Calculated properties

elemental silicon (Si), substitutional tellurium impurity neighboring a substitutional gallium impurity, charge +1, atom: Si with 3 Si at 2.34 to 2.35 Å and 1 Te at 2.60 Å, 2.6 Å from the defect | PBEsol ΔSCF on r2SCAN geometries (remark: such values missed their lab check; one k-point can split like atoms by about 0.3 eV; the frozen core may make Si's shifts 10 to 20% too large) | Si 2p core-level shift relative to the perfect crystal 0.87 eV
β-trisilicon tetranitride, silicon antisite on the nitrogen site neighboring nitrogen-site oxygen, charge -2, on the N site with 3 Si at 1.73 to 1.74 Å, atom: Si with 4 Si at 2.17 to 2.67 Å and 1 N at 2.75 Å, part of the defect | HSE06 ΔSCF on r2SCAN geometries (remark: such values missed their lab check; the frozen core may make Si's shifts 10 to 20% too large) | Si 2p core-level shift relative to the perfect crystal -5.39 eV